DFT results

* bond-breaking attack of two HF on the Si–Si bond of the Si model cluster SiH(SiH3)2-SiH3 in water, extra explicit H2O: 3, etchant: 1 mol/L, preassociated, mechanism: associative: DLPNO-CCSD(T)/CBS//B3LYP-D4 plus ωB97M-V/SMD solvation (remark: this method missed its lab check) ΔG‡ at 25 °C (maximum rise in G from the reactants or any prior minimum) 148.9 kJ mol⁻¹, log10(k_Eyring/s⁻¹) per bond at 25 °C with 1 mol/L pre-associated etchant -13.3
* amorphous Si3N4 film surface with NH2 and NH site densities of 4.3 and 4.3 nm⁻², respectively, reaction Mo(CO)6 → Mo(CO)5* + CO at a full inhibitor layer of hexafluoroacetylacetone (enol) (bound by Hhfac + NH2* → C5HO2F6* + NH3; 1.7 per nm²), lateral cell area: 1.16 nm²: r²SCAN+rVV10 (remark: one patch of a glass that a learned potential made; the slab has a lower form) Bader net atomic charge of the reacting N at the saddle point -1.51 e, Bader net atomic charge of the reacting Mo at the saddle point 1.43 e, Bader net atomic charge of the reacting C at the saddle point 1.10 e
* Cu substituting for W at the coincidence interface of tetragonal WSi2(110) with Ti-terminated TiN(111), one solute atom per 0.71 nm², matched at 4:9 surface cells, rotated by 0.2°, TiN strained by 1.2% and 0.4%: RPBE (remark: not checked against measurements; an idealized interface, with no sites tried inside the TiN) energy change on moving the solute from a substitutional site in bulk WSi2 to the most stable segregation site -2.12 eV
* the aqueous equilibrium HCO3⁻ ⇌ CO3²⁻ + H⁺, ligand, in any protonation state: carbonate: ωB97M-V/SMD//B3LYP-D4 with no outer waters and a literature proton hydration energy (remark: this method missed its lab check; the method's mean absolute error on like measurements is 3.0 log units) pKa (25 °C) 17.7, standard Gibbs free energy change for the reaction at 25 °C 101.0 kJ mol⁻¹
* an isolated pair of neutral Cd and Te atoms, lowest electronic state found, relative to the separate atoms: scalar-relativistic Hartree-Fock (remark: not checked against measurements) pair interaction energy at an interatomic distance of 2.4 Å 0.397 eV, pair interaction energy at an interatomic distance of 2.6 Å -0.181 eV
* elementary step SiHF2* + * → SiHF* + F* on W(110): harmonic transition-state theory on optB88-vdW//rev-vdW-DF2 (remark: the same calculation in rev-vdW-DF2 missed its lab check on barriers) log10(k_f/s⁻¹) at 200 °C 9.5, log10(k_f/s⁻¹) at 300 °C 10.1, log10(k_f/s⁻¹) at 400 °C 10.5, log10 k_b (s⁻¹ per site, unit coverages) at 300 °C 8.7
* NaTl-type LiIn, structure optimized with r2SCAN: r²SCAN + Boltzmann transport with a constant mean free path (remark: not checked against measurements; the lattice has imaginary phonons at 295 K in one or more functionals) orbital magnetoresistance with the field perpendicular to the current (three-axis average, field × mean free path = 100 T nm) 4.7 %, orbital magnetoresistance with the field perpendicular to the current (three-axis average, field × mean free path = 1000 T nm) 140 %, orbital Δρ/ρ (B ∥ I, three-axis average, Bℓ = 100 T nm) 2.7 %, orbital Δρ/ρ (B ∥ I, three-axis average, Bℓ = 1000 T nm) 57 %
* gas-phase ion-pair formation e⁻ + TaF4(NHMe) → TaF3(NHMe)⁺ + F⁻ + e⁻: PBE0-D3(BJ)//ωB97X-D3(BJ) (remark: not checked against measurements) thermochemical threshold at 0 K 9.37 eV
* gas-phase dissociative ionization e⁻ + InMeEt → InMe⁺ + C2H5 + 2 e⁻: B2GP-PLYP-D3(BJ)//ωB97X-D3(BJ) (remark: not checked against measurements) thermochemical threshold at 0 K 8.14 eV
* amorphous In-Ga-Zn oxide (In:Ga:Zn = 3:1:1), Ga atom (bonded to 4 O at 1.83 to 1.89 Å) (the lower in coupling of 2 such), defect-free, quenched sample 1: HSE06 on r²SCAN geometries (remark: such values missed their lab check; a learned potential made the glass) ⁷¹Ga quadrupole coupling constant (C_Q) 16.4 MHz
* bare amorphous InGaZnO4, Si atom (bonded to 2 H and N, and to O of the surface) of intact adsorbed SiH3(NiPr2), coverage 0.86 per nm²: r²SCAN ΔSCF on r²SCAN+rVV10 geometries (remark: not checked against measurements; one small patch, and a learned potential made the glass; partly dissociated, with a bond stretched by over 18%; at best metastable, as a reacted form is lower; a bond of the surface opens) Si 2p3/2 core-level shift with respect to gaseous SiH3(NiPr2) (its Si bound to 3 H and N) 0.86 eV, initial-state part of the Si 2p3/2 shift (relative to Si bonded to 3 H and N in gaseous SiH3(NiPr2)) 2.24 eV, final-state (screening) part of the Si 2p3/2 shift (relative to Si bonded to 3 H and N in gaseous SiH3(NiPr2)) -1.38 eV
* cubic Al (space group Fm-3m, cubic), Mn-F complex (substitutional Mn and off-center substitutional F on two Al sites), supercell of 108 sites, pair distance 3.41 Å, ideal sites 3.99 Å apart, 2 shared host neighbours, F with 3 neighbouring Al: RPBE on rescaled r²SCAN geometries (remark: the same calculation in r2SCAN missed its lab check on indium's pairs in Cu and Ag; takes r2SCAN's k-mesh correction, which is too large for this functional; may include binding to the vacancy beside F; may not be converged with the k-mesh) binding energy E_b (positive values indicate an attractive interaction) 0.096 eV
* N at the Σ3 (112)[1-10] symmetric tilt grain boundary of bcc Mo, Γ = 1/0.73 atoms/nm²: r²SCAN (remark: not checked against measurements) ΔE_seg,FS of an interstitial solute from bulk Mo, no solute repositioning after cleavage (negative if bound) -1.92 eV
* hydroxylated α-cristobalite SiO2(101) (single silanols, 4.9 OH/nm²), C atom (in C3H7AlO; bonded to 3 H and C; one of 2 alike) of the adsorbed product of the step O-AlMe(OiPr)* + H → O-Al(OiPr)* + CH4 (earlier: AlMe2(OiPr) monomer binds at O-H and loses Me as CH4), at a coverage of 0.61/nm²: PBEsol ΔSCF on r²SCAN+rVV10 geometries (remark: not checked against measurements; the product may have lower forms) C 1s XPS chemical shift vs. C bonded to 3 H and one C in gaseous Me2Al(OiPr) -0.39 eV
* isolated neutral Si–Mo diatomic system, different orbitals for different spins, lowest state found: scalar-relativistic ωB97M-V (remark: unlike r2SCAN's) number of excess majority-spin electrons at a distance of 0.2 Å 0.00, number of excess majority-spin electrons at a distance of 0.25 Å 0.00, number of excess majority-spin electrons at a distance of 0.3 Å 0.00, number of excess majority-spin electrons at a distance of 0.35 Å 0.00, number of excess majority-spin electrons at a distance of 1.1 Å 0.00, number of excess majority-spin electrons at a distance of 1.3 Å 2
* gaseous In(acac), acac: acetylacetonato: ωB97M-V//PBE0-D3(BJ) ground-state spin multiplicity 1